Calculated properties

Task: estimate the r²SCAN result for a Zn atom (bonded to 4 O; 1.61 Å from the defect) at an O vacancy (charge +2; the missing O was bonded to 1 In, 1 Ga and 2 Zn; nearest metals Zn at 1.6 Å, In at 2.3 Å, Zn at 2.3 Å, Ga at 2.7 Å and In at 3.4 Å) in amorphous InGaZnO4 (cooled at 270 K/ps) (remark: such values missed their lab check; a learned potential made the glass).
Answer: quadrupole coupling C_Q of ⁶⁷Zn 20.1 MHz and field-gradient asymmetry η 0.14